DFT (r2SCAN) run on TiMo4 in C2/m finished: volume per atom = 15.7 A^3/atom
MACE-MPA-0 (machine-learned potential) run on VMnFeGa in P-43m finished: volume per atom = 12.2 A^3/atom
DFT (r2SCAN) run on Ag4Co in Ibam, -0.75% uniaxial strain along [100] finished: volume per atom = 16.5 A^3/atom
DFT (LDA) run on MoRuAl in P-6m2 finished: volume per atom = 14.1 A^3/atom
DFT (r2SCAN) run on Ti3InN in Pm-3m, under biaxial strain of -2.4% in the (111) plane finished: volume per atom = 14.5 A^3/atom
PET-OMAD-S (machine-learned potential) run on Cs2PtTeO6 in P-3m1 finished: volume per atom = 19.5 A^3/atom
PET-OMat-S (machine-learned potential) run on CuInSn2O6 in R3, -3% strain applied along the [0001] axis finished: volume per atom = 12.7 A^3/atom
DFT (LDA) run on Cd2HgSe3 in I4/mmm finished: volume per atom = 21.9 A^3/atom
DFT (r2SCAN) run on Fe5Pb in P-3m1, ferromagnetic order finished: volume per atom = 13.9 A^3/atom
SevenNet-0 (machine-learned potential) run on CaTiBr5 in C2/c finished: volume per atom = 33.3 A^3/atom
DFT (PBEsol) run on CdZn5 in P-62m finished: volume per atom = 15.3 A^3/atom
OFR2 run on Zr3Ir2RhGa3 in P-62m finished: volume per atom = 16.8 A^3/atom